First-principles data

Q: What does DFT (r2SCAN) give for Ba1 Ni2 P2 (I4/mmm, tetragonal)?
A: The mass density is 5.72 g/cc, the energy relative to competing phases is -6 meV atom⁻¹, the crystal binding energy relative to isolated atoms is 4.51 eV/atom and the density of states at the Fermi energy is 0.66 per eV per atom.

Task: estimate the DFT-PBE result for Rb1 Te2 Y1 (R-3m, rhombohedral).
Answer: mass density 4.70 g/cc, energy relative to competing phases -107 meV atom⁻¹ and crystal binding energy relative to isolated atoms 3.86 eV/atom